First-principles data

crystal, space group, system, functional, remark, result, observed
HfZrN2O, No. 8, "(010) biaxial strain, ε = +1.5%", LDA, -, hole effective mass (harmonic mean over directions) 0.927 m₀, -
WMo3Se8, No. 25, -, GW (G0W0@PBE), -, computed direct band gap 1.590 eV, -
gamma-AlH3, -, uniaxially strained by +1% along [100], PBEsol, -, distance from H to its farthest first-shell neighbor 1.761 Å; average lateral strain -0.243 %, -
Ag6ZnSi, No. 25, "(001) in-plane biaxial strain of +2.25%, no out-of-plane cell relaxation", PBE, -, average nearest-neighbor distance 2.823 Å; minimum first-shell distance around Zn 2.790 Å; distance from Zn to its farthest first-shell neighbor 3.043 Å, -
LaRhGe3, No. 107, "(110) biaxial strain, ε = +3%", r2SCAN, -, V/N 20.6 Å3/atom, -
beta-Si3N4, P63/m, at 5 GPa, PBEsol, -, unit cell dimension a 7.575 Å; unit-cell parameter c 2.893 Å; calculated density 3.240 g cm⁻³; average nearest-neighbor distance 1.726 Å; minimum first-shell distance around N 1.723 Å; distance from N to its farthest first-shell neighbor 1.731 Å, "Si3N4 (β, P63/m) at ambient pressure: a = 7.595, c = 2.902 Å (X-ray diffraction), density = 3.187 g/cm³ (calculated from lattice constants)"
La2NbVO8, No. 82, -, SevenNet-0 (machine-learned potential), without LO-TO splitting, ω_max(Γ) 800 1/cm, -
Cd2ZnSeTe2, No. 44, -, LDA, without LO-TO splitting, ω_max(Γ) 190 1/cm, -